DFT results

Crystal & Case & Functional & Remark & Segregation energy from a substitutional site in bulk Cu (negative if bound) [eV] \\
\hline
Cl at the Σ17 (410)[001] symmetric tilt grain boundary in fcc Cu & substituting for Cu 0.9 Å from the boundary plane, one solute atom per 0.79 nm² & r2SCAN & this method missed its lab check & -1.29 \\